Simulation summary

CoRhMnGe (F-43m) (+1% uniaxial strain along [111]) was studied in DFT (r2SCAN), where its σ_uniaxial (tensile > 0) equals 2.618 GPa.
Within DFT-PBEsol, Ga4CuPd3La2 (P-4m2) (-0.8% uniaxial strain along [100]) is found to have a σ_uniaxial (tensile > 0) of -0.721 GPa.
Sn3Pb3S4Se2 (P3m1) (-3% uniaxial strain along [11-20]) was studied in r2SCAN+SOC, where its σ_uniaxial (tensile > 0) equals -1.440 GPa.
PdPtCo6 (P4/mmm) (+3.6% uniaxial strain along [110]) was studied in MACE-MPA-0 (machine-learned potential), where its σ_uniaxial (tensile > 0) equals 8.325 GPa.
Al3Cu4 (I4/mmm) (+0.5% uniaxial strain along [001]) was studied in DFT-PBEsol (remark: doubtful), where its σ_uniaxial (tensile > 0) equals 0.743 GPa.
Within DFT-PBEsol, Heusler AlCo2Ti (Fm-3m) (+3% uniaxial strain along [001]) (remark: doubtful) is found to have a σ_uniaxial (tensile > 0) of 4.779 GPa.
Within DFT-PBEsol, ferroelectric orthorhombic hafnium oxide (-2.25% uniaxial strain along [001], other dimensions held) is found to have a σ_uniaxial (tensile > 0) of -8.603 GPa and a hole eff. mass (directional harmonic avg.) of 1.943 mₑ.
Within DFT (r2SCAN), PtSn4-type Sn4Ir (+2% uniaxial strain along [001], other dimensions held) is found to have a σ_uniaxial (tensile > 0) of 2.841 GPa.
SnPbSeTe (P4mm) (-3% uniaxial strain along [001]) was studied in DFT-PBEsol, where its σ_uniaxial (tensile > 0) equals -4.138 GPa.
PdPtCo2 (P4/mmm) (+0.5% uniaxial strain along [001]) was studied in SevenNet-l3i5 (machine-learned potential), where its σ_uniaxial (tensile > 0) equals 0.891 GPa.
ScLu3Sb4 (Pm-3m) (+3% uniaxial strain along [111]) was studied in DFT-PBEsol, where its σ_uniaxial (tensile > 0) equals 1.685 GPa.
Within hybrid DFT (HSE06), Sr2RuFeO6 (C2/m) (+1% uniaxial strain along [100], other dimensions held) is found to have a σ_uniaxial (tensile > 0) of 2.992 GPa.